Computed values

| formula | theory | remark | result |
|---|---|---|---|
| a single Mg adatom at an A step (with a square microfacet) of Os(0001) | transition-state theory on RPBE with r²SCAN+rVV10's prefactor | the same calculation in r2SCAN+rVV10 missed its lab check on barriers; only a scale, as the barrier is under 3 kT | rate constant k(250 °C) per path for descent of the step by hopping 2.8e+11 s⁻¹; rate constant k(400 °C) per path for descent of the step by hopping 4.6e+11 s⁻¹ |
| single Mn adatom at a square-microfacet (A-type) step on the Ag(111) surface | transition-state theory on r²SCAN+rVV10 | this method missed its lab check on barriers; the adatom is metastable, as it's lower once it enters or rearranges the surface | rate constant k(25 °C) per path for descent of the step by hopping 230000 s⁻¹; rate constant k(100 °C) per path for descent of the step by hopping 5.7e+06 s⁻¹; rate constant k(250 °C) per path for descent of the step by hopping 2.2e+08 s⁻¹; rate constant k(400 °C) per path for descent of the step by hopping 1.7e+09 s⁻¹ |
| single Bi atom adsorbed at a close-packed step of V(110) | transition-state theory on RPBE with PBEsol's prefactor | the same calculation in r2SCAN+rVV10 missed its lab check on barriers; the adatom is metastable, as it's lower once it enters or rearranges the surface | rate constant k(25 °C) per path for descent of the step by hopping 0.00071 s⁻¹; rate constant k(100 °C) per path for descent of the step by hopping 0.86 s⁻¹; rate constant k(250 °C) per path for descent of the step by hopping 2800 s⁻¹; rate constant k(400 °C) per path for descent of the step by hopping 250000 s⁻¹ |
| one Zn adatom at the triangular-microfaceted B step of the Au(111) surface | transition-state theory on r²SCAN+rVV10 | this method missed its lab check on barriers; only a scale, as the barrier is under 3 kT | rate constant k(400 °C) per path for descent of the step by hopping 1.5e+11 s⁻¹ |
| a single Pd adatom at a close-packed step of Al(100) | transition-state theory on PBEsol with r²SCAN+rVV10's prefactor | the same calculation in r2SCAN+rVV10 missed its lab check on barriers | rate constant k(25 °C) per path for descent of the step by hopping 2.9e-12 s⁻¹; rate constant k(100 °C) per path for descent of the step by hopping 2e-07 s⁻¹; rate constant k(250 °C) per path for descent of the step by hopping 0.064 s⁻¹; rate constant k(400 °C) per path for descent of the step by hopping 72 s⁻¹ |
| one Ta adatom at the triangular-microfaceted B step of the Hf(0001) surface | transition-state theory on RPBE with PBEsol's prefactor | the same calculation in r2SCAN+rVV10 missed its lab check on barriers; the adatom is metastable, as it's lower once it enters or rearranges the surface; the program warned about an electronic state | rate constant k(25 °C) per path for descent of the step by hopping 4.8e-14 s⁻¹; rate constant k(100 °C) per path for descent of the step by hopping 6.3e-09 s⁻¹; rate constant k(250 °C) per path for descent of the step by hopping 0.0042 s⁻¹; rate constant k(400 °C) per path for descent of the step by hopping 7.2 s⁻¹ |
| a single In adatom at a close-packed step of Rh(100) | transition-state theory on r²SCAN+rVV10 with PBEsol's prefactor | this method missed its lab check on barriers; the program warned about an electronic state; the slab's magnetism may be an artefact | rate constant k(25 °C) per path for descent of the step by hopping 0.057 s⁻¹; rate constant k(100 °C) per path for descent of the step by hopping 34 s⁻¹; rate constant k(250 °C) per path for descent of the step by hopping 48000 s⁻¹; rate constant k(400 °C) per path for descent of the step by hopping 2.7e+06 s⁻¹ |
| one Zn adatom at the triangular-microfaceted B step of the Ir(111) surface | transition-state theory on r²SCAN+rVV10 | this method missed its lab check on barriers | rate constant k(25 °C) per path for descent of the step by hopping 2.8e+08 s⁻¹; rate constant k(100 °C) per path for descent of the step by hopping 1.8e+09 s⁻¹; rate constant k(250 °C) per path for descent of the step by hopping 1.4e+10 s⁻¹; rate constant k(400 °C) per path for descent of the step by hopping 4.4e+10 s⁻¹ |
| single Rh adatom at a square-microfacet (A-type) step on the Pt(111) surface | transition-state theory on r²SCAN+rVV10 with PBEsol's prefactor | this method missed its lab check on barriers; functionals disagree on its spin; the slab's magnetism may be an artefact | rate constant k(25 °C) per path for descent of the step by hopping 13000 s⁻¹; rate constant k(100 °C) per path for descent of the step by hopping 610000 s⁻¹; rate constant k(250 °C) per path for descent of the step by hopping 4.7e+07 s⁻¹; rate constant k(400 °C) per path for descent of the step by hopping 5.3e+08 s⁻¹ |
| one Cr adatom at the triangular-microfaceted B step of the Pd(111) surface | transition-state theory on PBEsol | the same calculation in r2SCAN+rVV10 missed its lab check on barriers; the adatom is metastable, as it's lower once it enters or rearranges the surface | rate constant k(25 °C) per path for descent of the step by hopping 3.1 s⁻¹; rate constant k(100 °C) per path for descent of the step by hopping 760 s⁻¹; rate constant k(250 °C) per path for descent of the step by hopping 410000 s⁻¹; rate constant k(400 °C) per path for descent of the step by hopping 1.3e+07 s⁻¹ |
| single Fe adatom at a square-microfacet (A-type) step on the Cu(111) surface | transition-state theory on r²SCAN+rVV10 | this method missed its lab check on barriers | rate constant k(25 °C) per path for descent of the step by hopping 1.0 s⁻¹; rate constant k(100 °C) per path for descent of the step by hopping 320 s⁻¹; rate constant k(250 °C) per path for descent of the step by hopping 220000 s⁻¹; rate constant k(400 °C) per path for descent of the step by hopping 8.5e+06 s⁻¹ |
| single Hf atom adsorbed at a close-packed step of Ni(100) | transition-state theory on RPBE | the same calculation in r2SCAN+rVV10 missed its lab check on barriers; the adatom is metastable, as it's lower once it enters or rearranges the surface | rate constant k(25 °C) per path for descent of the step by hopping 2e-12 s⁻¹; rate constant k(100 °C) per path for descent of the step by hopping 1.3e-07 s⁻¹; rate constant k(250 °C) per path for descent of the step by hopping 0.040 s⁻¹; rate constant k(400 °C) per path for descent of the step by hopping 43 s⁻¹ |
| single Ir adatom at a square-microfacet (A-type) step on the Ti(0001) surface | transition-state theory on PBEsol | the same calculation in r2SCAN+rVV10 missed its lab check on barriers; the adatom is metastable, as it's lower once it enters or rearranges the surface; the program warned about an electronic state | rate constant k(25 °C) per path for descent of the step by hopping 79 s⁻¹; rate constant k(100 °C) per path for descent of the step by hopping 9400 s⁻¹; rate constant k(250 °C) per path for descent of the step by hopping 2.2e+06 s⁻¹; rate constant k(400 °C) per path for descent of the step by hopping 4.4e+07 s⁻¹ |
| one Cu adatom at the triangular-microfaceted B step of the Zr(0001) surface | transition-state theory on r²SCAN+rVV10 with PBEsol's prefactor | this method missed its lab check on barriers; the slab's magnetism may be an artefact | rate constant k(25 °C) per path for descent of the step by hopping 0.033 s⁻¹; rate constant k(100 °C) per path for descent of the step by hopping 20 s⁻¹; rate constant k(250 °C) per path for descent of the step by hopping 29000 s⁻¹; rate constant k(400 °C) per path for descent of the step by hopping 1.7e+06 s⁻¹ |
| one Fe adatom at the triangular-microfaceted B step of the Ru(0001) surface | transition-state theory on RPBE with PBEsol's prefactor | the same calculation in r2SCAN+rVV10 missed its lab check on barriers | rate constant k(25 °C) per path for descent of the step by hopping 110 s⁻¹; rate constant k(100 °C) per path for descent of the step by hopping 13000 s⁻¹; rate constant k(250 °C) per path for descent of the step by hopping 3.2e+06 s⁻¹; rate constant k(400 °C) per path for descent of the step by hopping 6.6e+07 s⁻¹ |